Simulation summary

crystal; symmetry; system; functional; remark; result
PtTe2; P-3m1; Bi substituting for Pt, 1 in 9; r²SCAN+D3(BJ)+SOC; doubtful; density of states within about 0.4 eV of the Fermi level 0.392 states/eV per atom
orthorhombic V₈Ni₇Rh; Imm2; -; DFT-PBEsol; -; volume 11.8 Å³ per atom
PtSSe; P-3m1; sheet, 4 layers; optB88-vdW; -; ionization energy 5.55 eV
8H-silicon carbide; -; substitutional In on the Si site (site 3 of 4), In doping level: 12.5%; DFT (LDA); doubtful; "net spin moment of the cell 0.210 μB; largest spin moment on one atom 0.146 μB"
tetragonal VAgGa; P4/nmm; substitutional Mo on the vanadium site, on 1 of 8 sublattice sites; DFT-r2SCAN; -; density of states within about 0.4 eV of the Fermi level 0.454 states/eV per atom
tetragonal FePt₂; I4/mmm; -; DFT-HSE06; -; magnetic moment 1.35 μB per atom
monoclinic ScInAl₆N₈; C2/m; neutral N interstitial, simulation box of 32 atoms; DFT-HSE06; -; "calculated widest gap near the Fermi level 1.002 eV; calculated gap between filled and empty levels 0.000 eV"
hexagonal CePdP; P6₃/mmc; (112̄0) facet, 4.1 Å thick; DFT-PBEsol; -; "density of states within about 0.2 eV of the Fermi level 2.833 states/eV per atom; spin polarisation near the Fermi level 90.13 %; largest spin moment on one atom 0.786 μB"
powellite (calcium molybdate); -; substitutional Pd on the Ca site, on 1 of 4 sublattice sites; DFT-HSE06; -; "lattice constant a 5.202 Å; lattice constant c 11.57 Å; mean distance from the doped site to its 8 nearest neighbours 2.494 Å; change in volume per atom -0.559 %"
In2Ga3As2Sb3; Imm2; (100) surface, 4.3 Å film; DFT-HSE06; -; ionization energy 5.07 eV
rhombohedral IGZO (InGaZnO₄); R3m; (112̄0) facet, 5.0 Å thick; DFT-PBEsol; doubtful: the cells may differ in a second way, such as a distortion that only some of them made, so their differences needn't come from the stated change; ionization energy 5.86 eV
orthorhombic Na₂NiO₂; Cmc2₁; -; r²SCANh; -; "calculated widest gap near the Fermi level 2.848 eV; calculated gap between filled and empty levels 2.848 eV"
trigonal TiTa₅Al₂C₄; P3̄m1; -; PET-MAD-S 1.6 (machine-learned potential); -; "shear modulus (Hill average) 105.5 GPa; Young's modulus (Hill average) 256.6 GPa; elastic constant C11 288.0 GPa; elastic constant C12 89.16 GPa; elastic constant C13 99.29 GPa; elastic constant C33 211.8 GPa"
hexagonal Y₂RuFe₃; P6₃/mmc; substitutional Zr on the Y site, Zr doping level: 8.33%; DFT-r2SCAN; -; "density of states within about 0.4 eV of the Fermi level 0.687 states/eV per atom; spin polarisation near the Fermi level -42.25 %; net spin moment of the cell 40.39 μB; largest spin moment on one atom 2.787 μB"
hexagonal Pd₂InGa; P6₃/mmc; (101̄0) facet, 10.8 Å thick; DFT-HSE06; doubtful: it includes the strain energy of another functional's geometry; surface energy 1.54 J/m²
monoclinic Ta₃RuSe₈; Cm; substitutional As on the Se site (site 2 of 4), on 1 of 16 sublattice sites; optB88-vdW; -; density of states within about 0.4 eV of the Fermi level 0.459 states/eV per atom